DFT results

amorphous In-Ga-Zn oxide (In:Ga:Zn = 4:1:1), O atom (bonded to 3 In and 1 Ga; 2.71 Å from the defect) at an O vacancy holding two H (charge +2; as one H on metal and a hydroxyl; the missing O was bonded to 2 In, 1 Ga and 1 Zn; nearest metals In at 1.6 Å, Ga at 2.4 Å, In at 2.5 Å, Zn at 2.8 Å and In at 3.7 Å) | HSE06 on r2SCAN geometries (remark: such values missed their lab check; a learned potential made the glass) | quadrupole coupling C_Q of ¹⁷O: 2.64 MHz